DFT results

the gas-phase reaction BH2(SiH3) → BH2 + SiH3 was studied in PBE0-D3(BJ), where its B-Si distance to the leaving ligand in the reactant equals 2.008 Å, its total Wiberg-Mayer bond order to the leaving ligand equals 1.03, its relaxed force constant of the bond that breaks equals 208 N/m, its Bader charge on the leaving ligand in the reactant equals 0.56 e and its electronic dissociation energy to unrelaxed fragments equals 371 kJ/mol.
Within PBE0-D3(BJ), the gas-phase reaction B(SiCl3)Cl2 → BCl2 + SiCl3 is found to have a B-Si distance to the leaving ligand in the reactant of 2.015 Å, a total Wiberg-Mayer bond order to the leaving ligand of 0.86, a relaxed force constant of the bond that breaks of 221 N/m, a Bader charge on the leaving ligand in the reactant of 0.51 e and an electronic dissociation energy to unrelaxed fragments of 357 kJ/mol.